{"compound": "Si", "system": "substitutional Mo, charge -1, 1 unpaired electron, no free-carrier scattering, 1e20 defects/cm³", "method": "HSE06 (partly with r2SCAN force constants) + T-matrix and Boltzmann transport", "remark": "the same calculation in r2SCAN missed its lab check on dopants that give free carriers; leaves out scattering by the defect's spin or reorientation; from a small supercell, whose images affect the defect strongly; the force constants are rough", "κ_ph at T = 200 K [W/m·K]": 109, "κ_ph at T = 400 K [W/m·K]": 60.9, "κ_ph at T = 600 K [W/m·K]": 43.5}
{"compound": "C", "space_group": "Fd3̄m", "system": "Li at an interstitial site, neutral, 1 unpaired electron, 1e20 defects/cm³", "method": "PBEsol (partly with r2SCAN force constants) + T-matrix and Boltzmann transport", "remark": "the same calculation in r2SCAN missed its lab check; leaves out scattering by the defect's spin or reorientation; from a small supercell, whose images affect the defect strongly", "κ_ph at T = 200 K [W/m·K]": 2130, "κ_ph at T = 400 K [W/m·K]": 689, "κ_ph at T = 600 K [W/m·K]": 509}
{"compound": "InP", "system": "Al at an interstitial site, charge +2, 1 unpaired electron, no free-carrier scattering, 1e20 defects/cm³", "method": "r2SCAN + T-matrix and Boltzmann transport", "remark": "this method missed its lab check on dopants that give free carriers; the defect's scattering is probably a little low; leaves out scattering by the defect's spin or reorientation", "κ_ph at T = 200 K [W/m·K]": 37.5, "κ_ph at T = 400 K [W/m·K]": 20.6, "κ_ph at T = 600 K [W/m·K]": 14.2}
{"compound": "GaAs", "system": "Au substitutional on Ga, neutral, 2 unpaired electrons, 1e20 defects/cm³", "method": "PBEsol (partly with r2SCAN force constants) + T-matrix and Boltzmann transport", "remark": "the same calculation in r2SCAN missed its lab check; leaves out scattering by the defect's spin or reorientation; rough, as its electronic state depends on the k-points", "κ_ph at T = 200 K [W/m·K]": 21.1, "κ_ph at T = 400 K [W/m·K]": 12.6, "κ_ph at T = 600 K [W/m·K]": 9.06}
{"compound": "3C-SiC", "space_group": "F4̄3m", "system": "Y substitutional on Si, neutral, 1 unpaired electron, 1e20 defects/cm³", "method": "r2SCAN + T-matrix and Boltzmann transport", "remark": "this method missed its lab check; leaves out scattering by the defect's spin or reorientation; may not be converged in the phonon mesh", "κ_ph at T = 200 K [W/m·K]": 237, "κ_ph at T = 400 K [W/m·K]": 154, "κ_ph at T = 600 K [W/m·K]": 114}
{"compound": "AlSb", "space_group": "F-43m", "system": "interstitial Si, charge +2, no free-carrier scattering, 1e20 defects/cm³", "method": "PBEsol (partly with r2SCAN force constants) + T-matrix and Boltzmann transport", "remark": "the same calculation in r2SCAN missed its lab check on dopants that give free carriers; the defect's scattering is probably a little low", "κ_ph at T = 200 K [W/m·K]": 33.7, "κ_ph at T = 400 K [W/m·K]": 18.0, "κ_ph at T = 600 K [W/m·K]": 12.3}
{"compound": "wurtzite InN", "space_group": "P63mc", "system": "Zr on In's site, charge +1, no free-carrier scattering, 1e20 defects/cm³, averaged over directions", "method": "r2SCAN + T-matrix and Boltzmann transport", "remark": "this method missed its lab check on dopants that give free carriers; the defect's scattering is probably a little low", "κ_ph at T = 200 K [W/m·K]": 130, "κ_ph at T = 400 K [W/m·K]": 61.3, "κ_ph at T = 600 K [W/m·K]": 39.7}
{"compound": "wurtzite GaN", "space_group": "P63mc", "system": "Au on Ga's site, charge -2, no free-carrier scattering, 1e20 defects/cm³, averaged over directions", "method": "r2SCAN + T-matrix and Boltzmann transport", "remark": "this method missed its lab check on dopants that give free carriers; the defect's scattering is probably a little low", "κ_ph at T = 200 K [W/m·K]": 89.5, "κ_ph at T = 400 K [W/m·K]": 59.8, "κ_ph at T = 600 K [W/m·K]": 46.9}
{"compound": "ZnInGaO₄", "space_group": "R3m", "system": "Pb substitutional on In, ordered model, charge +1, no free-carrier scattering, 1e20 defects/cm³, averaged over directions", "method": "PBEsol (partly with r2SCAN force constants) + T-matrix and Boltzmann transport", "remark": "the same calculation in r2SCAN missed its lab check on dopants that give free carriers; the defect's scattering is probably a little low; the real, disordered material conducts heat much less well", "κ_ph at T = 200 K [W/m·K]": 32.8, "κ_ph at T = 400 K [W/m·K]": 14.5, "κ_ph at T = 600 K [W/m·K]": 9.37}
{"compound": "β-Ga₂O₃", "system": "Fe substitutional on Ga, octahedral Ga site, charge +1, 2 unpaired electrons, no free-carrier scattering, 1e20 defects/cm³, averaged over directions", "method": "r2SCAN + T-matrix and Boltzmann transport", "remark": "this method missed its lab check on dopants that give free carriers; the defect's scattering is probably a little low; leaves out scattering by the defect's spin or reorientation; the change in the bonds probably reaches beyond the atoms calculated", "κ_ph at T = 200 K [W/m·K]": 29.2, "κ_ph at T = 400 K [W/m·K]": 12.9, "κ_ph at T = 600 K [W/m·K]": 8.38}